DFT results

r2SCAN+rVV10 run on α-Al(100)/cubic ScAs(100) interface finished: work of separation = 1.16 J m⁻², shortest nearest-neighbour distance across the interface = 2.54 Å, work function of the film minus that of the substrate = -0.0736 eV
r2SCAN+rVV10 run on antifluorite Ir2P(111)/rhombohedral NaHF2(01-12) interface (remark: this method failed a lab check: work of separation) finished: work of separation = 0.345 J m⁻²
r2SCAN+rVV10 run on L12 NbIr3(110)/tetragonal SnO2(110) interface (remark: this method failed a lab check: work of separation) finished: work of separation = 2.08 J m⁻²
r2SCAN+rVV10 run on CsCl-type LiTl(110)/hexagonal Pd2Si(10-10) interface finished: work of separation = 2.00 J m⁻², shortest nearest-neighbour distance across the interface = 2.57 Å, work function of the film minus that of the substrate = -1.08 eV
HSE06 + spin-orbit coupling run on AlGaAs (Al content 18.75%)–SiGe (Ge content 90.625%) heterointerface on a (110) Ge substrate finished: hole barrier from the first layer into the second layer = -0.679 eV, theoretical E_g(first layer) = 1.53 eV, theoretical E_g(second layer) = 0.743 eV
r2SCAN+rVV10 with HSE06 band edges run on P42/mnm MgF2(110) on P21/c BaO2H2(001) finished: hole barrier from the film into the substrate = -2.85 eV, electron barrier from the substrate into the film = 0.299 eV
r2SCAN+rVV10 with HSE06 band edges run on R3m NiS(02-21) on F-43m CdS(110) (remark: this method failed a lab check: a barrier's change between two metals on one substrate) finished: electron Schottky barrier = 0.498 eV, hole Schottky barrier = 1.61 eV
r2SCAN+rVV10 with HSE06 band edges run on Pmmn CrSBr(001) on P63/mmc MoTe2(0001) finished: hole barrier from the film into the substrate = -1.34 eV, electron barrier from the substrate into the film = -0.815 eV
r2SCAN+rVV10 run on Ni(111) on ZnF2(110) (rutile structure) (remark: this method failed a lab check: a work of adhesion's change between two substrates) finished: work of separation = 0.830 J m⁻², W_adh (upper limit 2 × metal surface energy) = 0.828 J m⁻², contact angle (CA) = 132 °
r2SCAN+rVV10 run on orthorhombic K2S3(110)/TiSi2-type RuAl2(111) interface finished: work of separation = 1.38 J m⁻², shortest nearest-neighbour distance across the interface = 2.17 Å, interfacial dipole energy = -0.585 eV
r2SCAN+rVV10 with HSE06 band edges run on BiClTe on TiNBr (remark: this method failed a lab check: barrier for holes) finished: hole barrier from the bottom layer into the top layer = -0.976 eV
r2SCAN+rVV10 run on orthorhombic V2B3(010)/hexagonal Ru(10-10) interface finished: work of separation = 5.55 J m⁻², shortest nearest-neighbour distance across the interface = 2.19 Å, work function of the film minus that of the substrate = -0.561 eV
r2SCAN+rVV10 run on I4/mmm Pa(101) on I-42d AgInTe2(110) (remark: this method failed a lab check: work of separation) finished: work of separation = 1.75 J m⁻²
r2SCAN+rVV10 run on P63/mmc C(0001) on I4/mcm TlInTe2(100) (remark: this method failed a lab check: work of separation) finished: work of separation = 0.201 J m⁻²
r2SCAN run on Ti5Te8 [C2/m] finished: bulk modulus K = 47 GPa
r2SCAN+rVV10 run on half-Heusler DyNiSb(100)/tetragonal BiOBr(001) interface finished: work of separation = 0.668 J m⁻², shortest nearest-neighbour distance across the interface = 2.52 Å, interfacial dipole energy = -0.883 eV
r2SCAN+rVV10 run on R-3m RbErO2(10-14) on Fd-3m La2Hf2O7(110) finished: work of separation = 1.14 J m⁻², shortest nearest-neighbour distance across the interface = 2.01 Å, interfacial dipole energy = -0.745 eV
r2SCAN+rVV10 with HSE06 band edges run on orthorhombic NiGe(001) contact on cubic BN(100) (remark: this method failed a lab check: a barrier's change between two metals on one substrate) finished: electron Schottky barrier = 3.78 eV, hole Schottky barrier = 2.02 eV
r2SCAN+rVV10 with HSE06 band edges run on P4/mbm YB4(001) on I4/mmm Sr4As2O(001) (remark: this method failed a lab check: a barrier's change between two metals on one substrate) finished: electron Schottky barrier = 1.27 eV, hole Schottky barrier = 0.480 eV
r2SCAN+rVV10 run on hexagonal MoN(10-10)/tetragonal SrTiN2(001) interface finished: shortest nearest-neighbour distance across the interface = 2.05 Å, interfacial dipole energy = 3.58 eV
r2SCAN with HSE06 band edges run on ZnSe(110)–GdSi interface (remark: this method failed a lab check: a barrier's change between two contacts on one III–V crystal; this method failed a lab check: a barrier's change between two nitrides or other such compounds on Si or Ge; 4f levels left out) finished: electron Schottky barrier = 0.663 eV, hole Schottky barrier = 1.63 eV
r2SCAN+rVV10 with HSE06 band edges run on P-3m1 Pr2O2S(01-11) on I-42d CuGaS2(101) (remark: 4f levels left out) finished: hole barrier from the film into the substrate = -0.769 eV, electron barrier from the substrate into the film = 0.923 eV
r2SCAN+rVV10 run on hexagonal MoS2(0001)/cubic Si(100) interface finished: work of separation = 0.656 J m⁻², shortest nearest-neighbour distance across the interface = 2.33 Å, interfacial dipole energy = 0.390 eV
r2SCAN run on CdZnTe2(110)–Pt interface finished: interface energy E_int = 0.398 J m⁻²
r2SCAN+rVV10 with HSE06 band edges run on Fm-3m Al(100) on Fm-3m KF(100), fit 2 (remark: this method failed a lab check: a barrier's change between two metals on one substrate) finished: electron Schottky barrier = 2.71 eV, hole Schottky barrier = 5.69 eV
r2SCAN+rVV10 run on I41/amd Sn(101) on P6/mmm AlB2(10-11), fit 4 finished: work of separation = 1.37 J m⁻², shortest nearest-neighbour distance across the interface = 2.41 Å, work function of the film minus that of the substrate = 0.00244 eV
r2SCAN run on Y3CrC3 [Cmcm] finished: average volume per atom = 16.3 Å3/atom
r2SCAN run on CaCu6Ge2 [Cmcm], (041) surface finished: surface energy per unit area = 1.07 J m⁻²
HSE06 + spin-orbit coupling run on ZnO–Mg0.375Cd0.125Zn0.5O heterointerface on a (10−10) ZnO substrate finished: electron barrier from the first layer into the second layer = 0.175 eV, theoretical E_g(first layer) = 2.47 eV, theoretical E_g(second layer) = 3.01 eV
r2SCAN+rVV10 with HSE06 band edges run on orthorhombic MoP2(010) contact on cubic MgSe2(100) (remark: this method failed a lab check: a barrier's change between two metals on one substrate) finished: electron Schottky barrier = 1.56 eV, hole Schottky barrier = 1.10 eV
r2SCAN+rVV10 with HSE06 band edges run on Fm-3m PbSe(110) on Pnma CaSnO3(100) finished: hole barrier from the film into the substrate = 3.12 eV, electron barrier from the substrate into the film = -0.775 eV
r2SCAN+rVV10 with HSE06 band edges run on cubic GaN(110)/orthorhombic SrSnO3(001) junction finished: hole barrier from the film into the substrate = 1.54 eV, electron barrier from the substrate into the film = 0.975 eV